DFT results

Within DD-PBE0 on HSE06 geometries, a tin-vacancy complex (Sn(C)–v(C)) in C (Fd-3m) (charge -1, spin 1/2, about C2h symmetry, nucleus: C with 3 C at 1.51 Å and 1 Sn at 2.08 Å, 2.84 Å from the atom with the most spin, mean of 2 alike) is found to have a ¹³C Fermi contact term a of -8.96 MHz, a ¹³C anisotropic hyperfine parameter b (A∥ = a + 2b) of -0.88 MHz and an atomic spin population (Voronoi partitioning) of -0.008 electrons.

Within RPBE on r2SCAN geometries, Ni on Ti's site in TiSi2 (Cmcm) (rich limits set by the pure elements or spontaneous vacancies, ignoring other compounds) (remark: not checked against measurements) is found to have a solution energy of Ni under Ti-rich conditions, relative to bulk Ni of 2.04 eV and a solution energy of Ni under Si-rich conditions, relative to bulk Ni of 0.66 eV.

Within transition-state theory on r2SCAN+rVV10, the reaction N-Ti(NH2)2(NMe2)* + NH3 → N-Ti(NH2)3* + HNMe2 (co-reactant's ligand exchange; following N-H* + Ti(NMe2)4 → N-Ti(NMe2)3* + HNMe2 and then N-Ti(NMe2)3* + NH3 → N-Ti(NH2)(NMe2)2* + HNMe2 and then N-Ti(NH2)(NMe2)2* + NH3 → N-Ti(NH2)2(NMe2)* + HNMe2; the grafted Ti is bonded to one NH of the surface) on β-Si3N4(0001) terminated with 6.0 NH2 and 6.0 NH groups per nm² (1.50 nm² surface cell) (remark: this method missed its lab check on barriers) is found to have a lg(r/s⁻¹) per vacant site for reaction from the gas phase at 100 °C and 1 Torr of -3.2, a lg(r/s⁻¹) per vacant site for reaction from the gas phase at 200 °C and 1 Torr of -2.1, a lg(r/s⁻¹) per vacant site for reaction from the gas phase at 300 °C and 1 Torr of -1.3, a lg(r/s⁻¹) per vacant site for reaction from the gas phase at 400 °C and 1 Torr of -0.7, a log10 surface reaction rate constant (s⁻¹, from the adsorbed state, 100 °C) of 1.6 and a log10 surface reaction rate constant (s⁻¹, from the adsorbed state, 200 °C) of 4.0.

N_O with added H near the a-Al2O3/a-InGaZn4O7 interface (depth in a-InGaZn4O7 = 2.2 Å, relative to interface 1) was studied in HISS (remark: one site in one model; the passivant doesn't stay bonded at the defect; includes a wider rearrangement of the stack; its depth differs with its charge; the same calculation in HSE06 missed its lab check), where its (+5/+1) charge transition level above the a-InGaZn4O7 VBM equals 1.75 eV and its (+5/0) charge transition level above the a-InGaZn4O7 VBM equals 1.76 eV.

The silicon-silicon pair (Si(Hf)–Si(Hf)) in baddeleyite-type HfO2 (total magnetic moment 1 μB for q = -1 and 0 μB for q = -2) was studied in r2SCAN meta-GGA (remark: one charge is never the lowest (negative U); the host also self-traps holes; such values missed their lab check), where its emission linewidth at 0 K for hole capture by the -2 charge state equals 0.58 eV.

the reaction Ir(MeCp)(cod)* → Ir(cyclo[CCH2CH2CHCHCH2CH2CH])(MeCp)* + H* on Ir(111) precovered with 3.7 N per nm² (1.61 nm² cell, cod: 1,5-cyclooctadiene) was studied in RPBE//rev-vdW-DF2 (remark: the clean surface's cell may differ in width; the clean surface's value is doubtful), where its difference in gas-referenced transition-state energy between the covered and clean surfaces (covered − clean) equals -0.67 eV.

Within a collision-limit estimate on ωB97M(2)//PBE0-D3(BJ), the gas-phase reaction AlMeCl2 → AlCl2 + Me (remark: not checked against measurements) is found to have a log10 of an upper bound on the high-pressure rate constant in s⁻¹ at 200 °C of -21.5, a log10 of an upper bound on the high-pressure rate constant in s⁻¹ at 300 °C of -14.7 and a log10 of an upper bound on the high-pressure rate constant in s⁻¹ at 400 °C of -9.9.

Within HSE06 hybrid DFT, V_Si near the Si4O5N2/Si(001) interface (2.1 Å into the Si from interface 1, Si coordination 4) (remark: one site in one model; a nearby site is lower; a lower state of another sort isn't counted; a broken-symmetry spin state; this method missed its lab check) is found to have a +1/0 trap level above the silicon valence band edge of 0.40 eV, an EC − Et (+1/0, Si) of 0.72 eV, a (+1/0) charge transition level above the a-Si4O5N2 VBM of 2.90 eV, a (+1/0) charge transition level below the CBM of amorphous Si4O5N2 of 3.10 eV, a 0/-1 trap level above the silicon valence band edge of 0.80 eV and an EC − Et (0/-1, Si) of 0.33 eV.